Simulation summary

We ran RPBE on Mn at the Σ7 (321)[-111] symmetric tilt grain boundary in fcc Cu (1.05 solute atoms per nm²) (remark: the same calculation in r2SCAN missed its lab check) and found that its strongest-binding-site segregation energy, relative to the most stable site in bulk Cu (negative if bound) is -0.24 eV.

When O-site F (FO) in hexagonal lanthanum oxide (6-fold La-coordinated O site, mean distance 2.73 Å, total magnetic moment 1 μB for q = 0 and 0 μB for q = -1, metastable configuration for q = -1) is calculated with HSE06 hybrid DFT (remark: from an extrapolated curve; such barriers missed their lab check, and real ones can be far lower), the Marcus electron-capture barrier, q = 0 is 0.08 eV.

We ran harmonic transition-state theory on rev-vdW-DF2 on the splitting of surface-bound SiClI into surface-bound SiCl and one iodine adatom on the silicon/titanium-terminated (131) face of C54 TiSi2 (a-axis shortest, c-axis longest) (remark: this method missed its lab check on barriers; no saddle was found on the path; further bonds break past the saddle) and found that its 200 °C forward rate constant, log10(k/s⁻¹) is 13.0, its 300 °C forward rate constant, log10(k/s⁻¹) is 13.1, its 400 °C forward rate constant, log10(k/s⁻¹) is 13.1 and its log10(k_rev/s⁻¹) at 300 °C, per site at unit coverages is 12.4.

When an O atom (bonded to 1 In and 2 Ga at 1.84 to 2.20 Å) in amorphous indium gallium oxide with an atomic In:Ga ratio of 1:2 (melt-quench model no. 7, without defects) is calculated with HSE06 on r2SCAN geometries (remark: such values missed their lab check; a learned potential made the glass), the ¹⁷O quadrupolar coupling constant C_Q is -4.47 MHz.

We ran harmonic transition-state theory on r2SCAN+rVV10//rev-vdW-DF2 on the reaction (CH3)2NNH2* → N(CH3)2* + NH2* on Ru(0001) precovered with 1.3 hfac per nm² (1.59 nm² cell, hfac: hexafluoroacetylacetonate) (remark: the same calculation in rev-vdW-DF2 missed its lab check on clean surfaces' barriers; may be too fast, as any rise to the separated fragments isn't counted) and found that its 200 °C forward rate constant, log10(k/s⁻¹) is 7.0, its 300 °C forward rate constant, log10(k/s⁻¹) is 8.1 and its 400 °C forward rate constant, log10(k/s⁻¹) is 8.9.

When the band of the Si-O stretch of O bonded to two Al and Si (one mode per cell) at the reacting site before the step O-H* + O-SiMe2(NMe2)* → (O)2SiMe2* + HNMe2 (earlier: SiMe2(NMe2)2 binds at O-H and loses NMe2 as HNMe2) on hydroxylated α-Al2O3(0001) surface with 15.3 bridging OH groups per nm² (A_cell = 1.4 nm²) is calculated with r2SCAN+rVV10 (remark: not checked against measurements), the IR band intensity per simulation cell (electric field along the surface normal) is 180 km/mol.

We ran r2SCAN meta-GGA on tantalum interstitial in amorphous W39Si23N38 (geometry-optimized from the largest cavities, site average) (remark: not checked against measurements; a learned potential made the glass; the glass settled further at some sites) and found that its formation energy in the Ta-rich limit (bulk Ta reference) is -0.63 eV.

When polar orthorhombic (Pca21) HfO2 with Sc on 3.12% of the cation sites and H on 1.56% of the anion sites (fully relaxed at zero stress, one Hf31ScO63H special quasirandom structure, uniform switching path that exchanges the polar and spacer layers) is calculated with r2SCAN+rVV10 (remark: not checked against measurements), the energy of the switched state referenced to the as-built state, dopants staying on the same sites is 9.3 meV per formula unit and the Ps = ΔP/2 along the c axis is 53.1 μC cm⁻².